Computed values

r2SCAN predicts that Co21Al2B6 (Fm-3m) has a B0 of 231 GPa.